Calculations on the reaction YCl3(TMEDA)* + 3 H* (on O) → Y vacancy holding 3 H + YCl3(TMEDA)(g) (TMEDA = tetramethylethylenediamine) at a top Y atom (originally bonded to 5 O) on bare (111) facet of bixbyite-structured Y2O3 (cell area 1.94 nm²) with RPBE//r2SCAN+rVV10 (remark: not checked against measurements; a state may be metastable) yield an energy change on desorption of the etch product of 2.27 eV. With r2SCAN+rVV10, we obtain for the reaction Hf(NMe2)4* → Hf vacancy + Hf(NMe2)4(g) at a top Hf atom (originally bonded to 6 F) on (100) surface of HfF4 (cell area 1.52 nm²) (remark: not checked against measurements) an energy change on desorption of the etch product of 3.73 eV. With RPBE//r2SCAN+rVV10, we obtain for the reaction Al(NMe2)* + 2 F* → Al vacancy + AlF2(NMe2)(g) at a top Al atom (originally bonded to 5 F) on α-AlF3(11-20) surface (cell area 1.39 nm²) (remark: not checked against measurements) an energy change on desorption of the etch product of 1.98 eV. Calculations on the reaction HfBr3* + Cl* → Hf vacancy + HfClBr3(g) at a top Hf atom (originally bonded to 4 O and 3 Cl) on Cl-terminated (-111) surface of monoclinic HfO2 with 9.2 Cl atoms per nm² (cell area 1.31 nm²) with ωB97M-V//r2SCAN+rVV10 (remark: not checked against measurements; includes the strain of a crowded layer; may include a rearrangement of the surface) yield an energy change on desorption of the etch product of 1.74 eV. Calculations on the reaction Hf(acac)4* + 4 H* (on O) → Hf vacancy holding 4 H + Hf(acac)4(g) at a top Hf atom (originally bonded to 6 O) on uncovered monoclinic HfO2 (-111) (cell area 1.31 nm²) with HSE06-D3(BJ)//r2SCAN+rVV10 (remark: not checked against measurements; a state may be metastable; crowded by its periodic images) yield an energy change on desorption of the etch product of 3.92 eV. With RPBE//r2SCAN+rVV10, we obtain for the reaction Ga(acac)3* + 3 H* (on O) → Ga vacancy holding 3 H + Ga(acac)3(g) at a top Ga atom (originally bonded to 3 O) on clean β-Ga2O3(010) (cell area 1.37 nm²) (remark: not checked against measurements; crowded by its periodic images; the surface is metastable, as it has a lower form) an energy change on desorption of the etch product of -0.23 eV. With r2SCAN+rVV10, we obtain for the reaction Zn(NMe2)* + F* → Zn vacancy + ZnF(NMe2)(g) at a top Zn atom (originally bonded to 4 F and 1 O) on fluorinated wurtzite ZnO (10-10) surface with an F coverage of 11.9 nm⁻² (cell area 1.34 nm²) (remark: not checked against measurements; the surface is metastable, as it has a lower form) an energy change on desorption of the etch product of 3.39 eV. Calculations on the reaction Zr(CO)2* + 4 F* → Zr vacancy + ZrF4(CO)2(g) at a top Zr atom (originally bonded to 6 F) on (-111) surface of β-ZrF4 (cell area 1.80 nm²) with ωB97M-V//r2SCAN+rVV10 (remark: not checked against measurements; a state may be metastable) yield an energy change on desorption of the etch product of 2.37 eV. Calculations on the reaction Co(acac)* + Cl* → Co vacancy + CoCl(acac)(g) at a top Co atom (originally bonded to 5 Cl) on (10-14) surface of CoCl2 (cell area 1.49 nm²) with RPBE//r2SCAN+rVV10 (remark: not checked against measurements) yield an energy change on desorption of the etch product of -0.12 eV. Calculations on the reaction LaCl3(PEt3)* + 3 H* (on O) → La vacancy holding 3 H + LaCl3(PEt3)(g) at a top La atom (originally bonded to 6 O) on adsorbate-free hexagonal La2O3(0001) surface (cell area 1.20 nm²) with rev-vdW-DF2//r2SCAN+rVV10 (remark: not checked against measurements; a state may be metastable) yield an energy change on desorption of the etch product of 4.04 eV. With RPBE//r2SCAN+rVV10, we obtain for the reaction InCl3(NMe3)* + 3 H* (on O) → In vacancy holding 3 H + InCl3(NMe3)(g) at a top In atom (originally bonded to 5 O) on bare bixbyite In2O3(111) (1.78 nm² cell) (remark: not checked against measurements; a state may be metastable; the last uptake includes an O atom's return to its site) an energy change on desorption of the etch product of 0.77 eV. Calculations on the reaction Al(PMe3)* + 3 F* → Al vacancy + AlF3(PMe3)(g) at a top Al atom (originally bonded to 3 F and 3 O) on fluorinated α-Al2O3(0001), with 10.2 F per nm² (in a rebuilt form of the surface, 1.37 nm² cell) with HSE06-D3(BJ)//r2SCAN+rVV10 (remark: not checked against measurements; a state may be metastable; the starting site has a lower form; the surface has many rebuilt forms, and lower ones may exist) yield an energy change on desorption of the etch product of 5.12 eV. With HSE06-D3(BJ)//r2SCAN+rVV10, we obtain for the reaction Ni(PF3)2* + 2 Cl* → Ni vacancy + NiCl2(PF3)2(g) at a top Ni atom (originally bonded to 5 Cl) on NiCl2(10-14) (1.44 nm² cell) (remark: not checked against measurements; another spin state is close in energy) an energy change on desorption of the etch product of 2.01 eV. With ωB97M-V//r2SCAN+rVV10, we obtain for the reaction HfH* + 3 F* → HfHF3(g) at the added Hf atom (originally bonded to 6 F) on HfF4(100) carrying one additional HfF4 formula unit (cell area 1.52 nm²) (remark: not checked against measurements) an energy change on desorption of the etch product of 2.21 eV. Calculations on the reaction La(dmae)* + 2 F* → La vacancy + LaF2(dmae)(g) (dmae = 2-dimethylaminoethoxide) at a top La atom (originally bonded to 9 F) on (0001) surface of LaF3 (cell area 1.33 nm²) with r2SCAN+rVV10 (remark: not checked against measurements) yield an energy change on desorption of the etch product of 6.53 eV. Calculations on the reaction La(OiPr)2* + Cl* → La vacancy + LaCl(OiPr)2(g) at a top La atom (originally bonded to 8 Cl) on LaCl3(10-10) (1.96 nm² cell) with r2SCAN+rVV10 (remark: not checked against measurements) yield an energy change on desorption of the etch product of 5.14 eV.